Computed values

## (11-20) In2AlAsSb2 surface (No. 156), film thickness 9.0 Å
DFT-PBE results
IP: 4.8 eV

## willemite-II silicon nitride, Ga substituting for Si, 16.7% Ga substitution
DFT-PBE results
unit-cell edge length a: 6.587 Å
average bond length at the dopant site (4 nearest neighbors): 1.892 Å
relative change in volume per atom: 4.618 %

## La2Pd5Au5 (P-3m1), neutral La vacancy, 36-atom cell
DFT-PBE results
D(E) averaged from about 0.4 eV below to about 0.4 eV above EF: 0.439 states/eV per atom

## (10-10) wurtzite cadmium selenide surface, film thickness 14.9 Å
DFT-PBE results
IP: 5.6 eV
experimental value: CdSe (wurtzite, P63mc): ionisation energy = 6.62 eV (photothreshold)

## InAl3O6 (No. 146), Sn substituting for In, 1-in-4 replacement
DFT-PBEsol results
ΔE_sub: 1.7 eV

## VNbO4 (I-4m2)
DFT-PBE results
volume: 12 Å3/atom

## Mn3CuAu2Sn2 (No. 38)
MACE-MPA-0 (machine-learned potential) results
bulk modulus B0: 81 GPa

## (100) cesium tetrabromoaluminate surface (No. 62), film thickness 12.6 Å
DFT-PBE results
average nearest-neighbour interatomic distance: 2.564 Å
extent of the slab's atomic coordinates along the surface normal: 11.84 Å
smallest interatomic separation: 2.312 Å

## Ag5PS4Cl2 (No. 38), Sb substituting for S (4-fold site), 1-in-12 replacement
DFT-PBE results
remark: doubtful
total spin moment per cell: 0.333 μB
maximum atom-resolved spin moment: 0.131 μB

## rutile tin dioxide, neutral Li at an interstitial site, O-rich environment, 24 atoms per supercell
DFT-r2SCAN results
remark: doubtful: it includes the strain energy of another functional's geometry
E_f: -0.6 eV

## Zn5SeTe4 (I-4)
DFT-PBEsol results
remark: without LO-TO splitting
highest Γ-point phonon frequency: 207 cm⁻¹

## Ge2SSe, neutral Ge-site vacancy (next to 2 S and 1 Se) in a sheet, 32 atoms per supercell
DFT-PBE results
computed largest Eg near the Fermi energy: 1.185 eV
computed HOMO-LUMO gap: 0.000 eV

## (11-20) SnSi2Ge3 surface (No. 156), 6.1-Å-thick slab passivated with hydrogen
DFT-PBE results
CBM depth below vacuum: 3.0 eV

## (100) Tl2CdSnTe4 surface (No. 121), film thickness 8.7 Å
r2SCAN+rVV10 results
computed electronic band gap: 1.4 eV

## NiFe (R-3m), (10-10) surface, 5.1 Å film
DFT-PBE results
work function: 4.5 eV

## CuInPI (No. 24), neutral P-site vacancy, 32 atoms per supercell
DFT-PBEsol results
mean outward relaxation of the nearest neighbours around the defect: -0.089 Å
largest displacement magnitude among host-lattice atoms: 1.089 Å

## FeCoB2 (Pmn21)
DFT-PBE results
net magnetization: 0.3 μ_B/atom

## (11-20) HgZnS2 surface (No. 156), film thickness 7.9 Å
DFT-PBEsol results
IP: 5.9 eV

## (001) MoAl12 surface (No. 204), film thickness 11.4 Å
PET-OMAD-S (machine-learned potential) results
specific surface energy: 1.3 J m-2

## AsPTe3 (No. 12), two-dimensional crystal, 1 layer thick
r2SCAN+D3(BJ) results
average nearest-neighbour interatomic distance: 2.639 Å
thickness excluding van der Waals radii: 5.996 Å
unit-cell edge length a: 3.922 Å
b-axis lattice constant: 10.00 Å

## TaNbP2 (No. 8), neutral P-site vacancy (site 6 of 6), 36 atoms per supercell
DFT-r2SCAN results
D(E) averaged from about 0.4 eV below to about 0.4 eV above EF: 0.284 states/eV per atom

## (100) W3GeSi5 surface (No. 42), film thickness 9.1 Å
DFT-PBEsol results
specific surface energy: 2.4 J m-2

## ScInAlN3 (P3m1), neutral Sc vacancy, 24-atom cell, from the pure elements
DFT-PBEsol results
E_f: 8.9 eV

## (11-20) CoAgCu2 surface (No. 187), film thickness 3.9 Å
DFT-PBEsol results
net magnetization: 0.4 μ_B/atom